Simulation summary

We ran r2SCAN on one Ar atom captured by the Si monovacancy in dinickel silicide (space group Pnma, No. 62) (Ar with 10 Ni and 2 Si neighbors) (remark: not checked against measurements; the whole cell distorts with the interstitial, so it may depend much on the cell's size; the small cell strains the interstitial, raising its energy) and found that its binding energy of interstitial Ar to the vacancy (positive if they attract, without zero-point energy) is 4.93 eV and its binding energy of interstitial Ar to the vacancy (positive if they attract, with zero-point energy) is 4.94 eV.
When Ar trapped at a vacancy of Hf in HfN (space group Fm-3m) (Ar next to 6 N and 12 Hf) is calculated with RPBE on rescaled r²SCAN geometries (remark: not checked against measurements; the small cell strains the interstitial, raising its energy), the binding energy of interstitial Ar to the vacancy (positive if they attract, without zero-point energy) is 7.56 eV and the binding energy of interstitial Ar to the vacancy (positive if they attract, with zero-point energy from r2SCAN) is 7.56 eV.